DFT results

crystal & symmetry & functional & remark & heat of formation [eV per atom] \\
\hline
Cs$_{2}$BrClF$_{4}$ & P2/m & DFT (PBEsol) & - & -1.81 \\
Au$_{3}$AsSe$_{4}$ & P-43m & DFT-LDA & - & 0.22 \\
Ti$_{2}$HfVGe$_{2}$ & P-4m2 & TPSS & doubtful: it includes the strain energy of another functional's geometry & -0.53 \\
Sn$_{2}$Si$_{2}$CGe$_{3}$ & Cm & DFT (PBEsol) & - & 0.25 \\